[LDA] Al2BiSbO8 (010) surface [Cmmm, no. 65], 9.8 Å thin film (remark: doubtful: it includes the strain energy of another functional's geometry): surface energy = 1.11 J/m2